When an O atom (bonded to 1 In and 3 Zn; 3.84 Å from the defect) (the higher in shift of 2 such) at an O vacancy (charge +2; the missing O was bonded to 4 Zn; nearest metals Zn at 2.2 Å, Zn at 2.4 Å, Zn at 2.5 Å, Zn at 2.8 Å and Zn at 3.5 Å) in non-crystalline In-Zn oxide of metal composition In:Zn = 1:3 is calculated with DFT-r2SCAN (remark: not checked against measurements; a learned potential made the glass; without the cell's charged background, about 0.2 eV higher per unit of positive charge; with the core hole its sign may differ), the O 1s XPS binding energy shift (initial-state approximation) referenced to the mean of all O sites in the defect-free film is 0.38 eV and the O 1s binding energy shift without final-state effects, relative to the same atom in the absence of the defect is 0.17 eV.
When interstitial palladium in lead zirconate titanate 50/50 [R3m, no. 160] is calculated with DFT-r2SCAN, the Q$_{Bader}$(Pd), q = +4 is 0.92 e, the Q$_{Bader}$(Pd), q = +2 is 0.75 e, the Q$_{Bader}$(Pd), q = +1 is 0.42 e and the Q$_{Bader}$(Pd), q = 0 is 0.04 e.
When an added F atom (bonded to 2 Zn at 2.07 to 2.13 Å with an angle of 142°; 4.1 Å into the amorphous InGaZnO4 from the interface) at C on O's site with added F (charge +5; 4.4 Å into the amorphous InGaZnO4 from the interface) in a stack of amorphous SiO2 on amorphous InGaZnO4 (model 2) is calculated with HSE06 ΔSCF (remark: atoms' shifts narrowly missed their lab check; one small model of the interface; includes a wider rearrangement of the stack; an unsure alignment; atoms move off their sites), the F 1s core-level binding energy referenced to the a-InGaZnO$_4$ VBM (calibrated against one experimental line) is 682.47 eV.
We ran DFT-r2SCAN on an In atom (bonded to 6 O at 2.10 to 2.37 Å) in a-InGaZnO (In:Ga:Zn = 1:1:4) (melt-quench model no. 6, without defects) (remark: such values missed their lab check, which had only other elements; a learned potential made the glass) and found that its ¹¹⁵In NQCC (C_Q) is 166 MHz and its asymmetry parameter η of the electric field gradient tensor is 0.76.
When the reaction Cu(Me-amd)* → Cu* + Me-amd* on Al-terminated θ-CuAl2(001) precovered with 21.9 Cu per nm² (1.46 nm² cell, Me-amd: N,N'-dimethylacetamidinate) is calculated with optB88-vdW//rev-vdW-DF2 (remark: the same calculation in rev-vdW-DF2 missed its lab check on clean surfaces' barriers; the layer has a lower arrangement that the search missed; the barrier may be too high, as the path starts above the reactants' lowest state; the surface itself rearranges; counts from the reactant's rearranged layer; the top may be too high, as its layer is in a higher form than the reactant's; the layer is metastable; the clean surface was searched harder than the layer; the clean surface's value is doubtful), the E$_{TS}$(covered) − E$_{TS}$(clean), both relative to the gas phase is 0.54 eV.
When an F atom (bonded to Cl, and to Ti of the surface) of intact adsorbed ClF3 on hydroxylated anatase TiO$_2$ (001) facet with 4.7 singly coordinated OH groups per nm² (adsorbate coverage of 0.78 per nm²) is calculated with HSE06 ΔSCF on r2SCAN+rVV10 geometries (remark: its lab check passed, but had no case like this; the real surface's full reconstruction is left out; partly dissociated, with a bond stretched by over 18%; less sure, as electrons probably drifted into a level that the hole pulls down), the F 1s binding energy (referenced to the vacuum level of the adsorbate-free surface, calibrated to one measured line) is 691.88 eV.
We ran DFT-r2SCAN on a complex of indium at a substitutional site and interstitial oxygen in c-elemental silicon (μ$_{tot}$(q = 0) = 1 μB, μ$_{tot}$(q = -1) = 0 μB) (remark: the pair isn't bound at some charges; such values missed their lab check) and found that its lattice relaxation energy in charge state -1, starting from the relaxed structure of charge state 0 is 0.30 eV.
When a complex of antisite carbon on the silicon sublattice and gallium substituting for silicon in 4H-carborundum [P6$_3$mc, no. 186] (4H polytype, charge -1, on the Si site with 4 C at 1.89 to 1.90 Å and the Si site with 4 C at 1.88 to 1.89 Å, atom: Ga with 4 C at 1.98 to 2.03 Å, part of the defect) is calculated with HSE06 ΔSCF on r2SCAN geometries (remark: such values missed their lab check, which had only other elements), the Ga 2p BE shift referenced to the gallium-on-silicon defect with charge -1 is -0.03 eV.
When phosphorus substituting for gallium in zinc-blende gallium monoarsenide (charge +2, Td symmetry, atom: the defect's P, with 4 As as neighbours) is calculated with DFT-r2SCAN, the highest local vibrational mode (LVM) frequency with only this atom allowed to move is 310 cm^-1, the ν̃_E (intermediate-stiffness axis, all other atoms fixed) is 310 cm^-1 and the Einstein-oscillator wavenumber ν̃_E for one atom vibrating along its axis of smallest force constant in an otherwise rigid lattice is 310 cm^-1.
We ran G0W0@ωB97X-D3(BJ)//ωB97X-D3(BJ) on gaseous Pt(CO)2(thf) (name: dicarbonyl(tetrahydrofuran)platinum) (remark: not checked against measurements) and found that its electron binding energy of occupied level 25, numbered downward from the highest with degenerate levels taken together is 34.3 eV.
When antipolar orthorhombic (Pbca) Hf0.5Zr0.5O2 with Ba on 6.25% of the cation sites and compensating vacancies on 3.12% of the O sites (clamped to the polar phase's (111) plane at -2% biaxial strain, in its own lowest orientation, one quasi-random Hf15Zr15Ba2O62 cell) is calculated with DFT-r2SCAN (remark: not checked against measurements), the shortest lattice parameter of the pseudocubic cell is 4.996 angstrom, the length of the middle pseudocubic axis is 5.119 angstrom and the longest pseudocubic lattice constant is 5.273 angstrom.
We ran DD-RSH-CAM on Br on O's site in B-Nb2O5 [C2/c] (on the 4e site with 2 Nb neighbours at a mean 1.93 Å) (remark: an unsure finite-size correction; this method missed its lab check) and found that its (7+/1+) level relative to the valence band maximum is 1.84 eV and its (7+/1+) level's depth below the conduction band minimum is 2.98 eV.
We ran HSE06 on r2SCAN geometries on an O atom (neighbours Ga at 1.96 Å (which has 4 O), Ga at 1.98 Å (5 O), Ga at 2.07 Å (6 O), In at 2.28 Å (5 O); 2.75 Å from the defect) at an O vacancy holding one H (charge 0; as H on metal; the missing O was bonded to 3 Ga; nearest metals Ga at 1.8 Å, Ga at 2.1 Å, Ga at 2.1 Å, In at 3.2 Å and Ga at 3.4 Å) in non-crystalline In-Ga oxide of metal composition In:Ga = 1:5 (remark: a learned potential made the glass; it may ionize in a larger cell; this form is never the stable one in HSE06) and found that its s-projected atomic spin population (PAW sphere) is 0.006 electrons and its p-projected spin density integrated over the atomic PAW sphere is 0.033 electrons.
When surface-bound CH$_3$CHCH$_2$ on aluminum-terminated Ni$_2$Al$_3$(10$\bar{1}$1) is calculated with detailed balance with unit sticking on RPBE//rev-vdW-DF2 (remark: the same calculation in rev-vdW-DF2 missed its lab check on binding energies), the log₁₀ of the desorption rate coefficient in s⁻¹ at 200 °C is 7.9, the log₁₀ of the desorption rate coefficient in s⁻¹ at 300 °C is 9.5 and the log₁₀ of the desorption rate coefficient in s⁻¹ at 400 °C is 10.7.
We ran DFT-HSE06 on a complex of lithium substituting for gallium and interstitial lithium in wurtzite gallium mononitride (charge 0, spin 1/2, about Cs symmetry, nucleus: N with 4 Ga at 1.93 to 1.95 Å, 2.98 Å from the atom with the most spin, mean of 2 alike) and found that its p-projected spin magnetization within the atom's PAW sphere is 0.042 electrons.
When a near-interface Ga dangling bond backed by three As, Al$_2$O$_3$ on In$_{0.5}$Ga$_{0.5}$As(110) (0.8 Å into the In0.5Ga0.5As from interface 2, the lower (110) face of In0.5Ga0.5As against Al2O3, total charge 0, reaction: Ga• + H2 → Ga-H + H) is calculated with r2SCAN+rVV10 (remark: one path at one site in one model; may include a change elsewhere in the stack; not checked against measurements), the total-energy change from separated reactants to separated products is 1.55 eV.
We ran transition-state theory on RPBE//r2SCAN+rVV10 on the etch step (*Ge)2GeF2 + H2O(g) → (*Ge)GeF2(OH) + *GeH (H2O breaking the Ge-Ge back bond; once the site has reacted with 1 HF) on Ge(111) surface with each topmost Ge atom bonded to one H atom (simulation box with 1.25 nm² in-plane area) (remark: r2SCAN+rVV10 missed its lab check on barriers) and found that its log10 of the elementary-step rate per free surface site in s⁻¹ from the gas at p = 1 Torr and T = 25 °C is -22.8, its log10 of the elementary-step rate per free surface site in s⁻¹ from the gas at p = 1 Torr and T = 250 °C is -12.1 and its log10 of the elementary-step rate per free surface site in s⁻¹ from the gas at p = 1 Torr and T = 600 °C is -6.2.
We ran transition-state theory on r2SCAN+rVV10 on the reaction O-AlMe2* + MeNH2 → O-AlMe(NHMe)* + CH4 (co-reactant's ligand exchange; following O-H* + AlMe3 → O-AlMe2* + CH4; the grafted Al is bonded to one O and one OH of the surface) on α-cristobalite SiO$_2$(101) with a single-silanol density of 4.9 nm⁻² (simulation box cross-sectional area: 1.63 nm2) (remark: this method missed its lab check on barriers) and found that its log10(k$_f$/s⁻¹) at 100 °C starting from the adsorbed pre-reaction complex is 1.7, its log10(k$_f$/s⁻¹) at 200 °C starting from the adsorbed pre-reaction complex is 3.8, its log10(k$_f$/s⁻¹) at 300 °C starting from the adsorbed pre-reaction complex is 5.2 and its log10(k$_f$/s⁻¹) at 400 °C starting from the adsorbed pre-reaction complex is 6.2.
When the aqueous cleavage of the Si-H bond of Si(SiH3)3-H (a cluster model of silicon) by F⁻ (4 further explicit waters, etchant at 1 mol/L, associative path) is calculated with DLPNO-CCSD(T)/CBS//B3LYP-D4 plus ωB97M-V/SMD solvation (remark: this method missed its lab check), the Gibbs free energy of activation ΔG‡ at 25 °C for the greatest climb from the reactants or any previously reached minimum is 131.4 kJ mol⁻¹ and the common logarithm of the transition-state theory (TST) rate per bond per second in 1 molar etchant at 25 °C is -10.2.
When an In atom (bonded to 6 O at 2.16 to 2.31 Å) in non-crystalline In-Zn oxide of metal composition In:Zn = 1:5 (melt-quench model no. 3, without defects) is calculated with DFT-r2SCAN (remark: such values missed their lab check, which had only other elements; a learned potential made the glass), the ¹¹⁵In NQCC (C_Q) is 170 MHz and the asymmetry parameter η of the electric field gradient tensor is 0.72.
When a shorted capacitor of wurtzite AlN (0001) on Pt(111) and under Ti-ended TiN(111) (8 cation planes thick, fcc Pt and rock-salt TiN strained to fit the film, abrupt single-domain model, at the top electrode) is calculated with RPBE on r2SCAN+rVV10 geometries (remark: the same calculation in r2SCAN+rVV10 missed its lab check; an electrode reconstructed; includes any change in the interface's bonding), the ferroelectric modulation of the electron barrier height (polarisation away from minus towards the electrode) is -0.37 eV.
We ran DFT-r2SCAN on polar orthorhombic (Pca21) Hf0.5Zr0.5O2 with Mg on 6.25% of the cation sites and W on 6.25% of the cation sites (stress-free, one quasi-random Hf14Zr14Mg2W2O64 cell, uniform polarization reversal with the polar and spacer layers swapping roles) (remark: not checked against measurements) and found that its energy of the switched state referenced to the as-built state, dopants staying on the same sites is 4.3 meV per formula unit and its P$_s$ along c (ΔP/2) is 50.4 μC/cm2.
We ran transition-state theory on r2SCAN+rVV10 on a single Sn adatom on bare wurtzite ZnO(10-10) (remark: this method missed its lab check on barriers; the adatom is metastable, as it's lower once it enters or rearranges the surface; assumes that the spin changes freely along the path; the prefactor is assumed, and may be tenfold off) and found that its adatom hop rate per path along the easy diffusion direction at 25 °C is 9.9e+08 s⁻¹, its adatom hop rate per path along the easy diffusion direction at 100 °C is 6.6e+09 s⁻¹, its adatom hop rate per path along the easy diffusion direction at 250 °C is 5.7e+10 s⁻¹ and its adatom hop rate per path along the easy diffusion direction at 400 °C is 1.9e+11 s⁻¹.
When an O atom (bonded to 3 In; 3.03 Å from the defect) at an O vacancy holding two H (charge 0; as two H on metals; the missing O was bonded to 2 In and 2 Ga; nearest metals Ga at 2.2 Å, Ga at 2.2 Å, In at 2.3 Å, In at 2.8 Å and In at 3.4 Å) in non-crystalline In-Ga oxide of metal composition In:Ga = 1:1 is calculated with DFT-r2SCAN (remark: not checked against measurements; a learned potential made the glass; with the core hole its sign may differ), the O 1s XPS binding energy shift (initial-state approximation) referenced to the mean of all O sites in the defect-free film is -0.51 eV and the O 1s binding energy shift without final-state effects, relative to the same atom in the absence of the defect is -0.15 eV.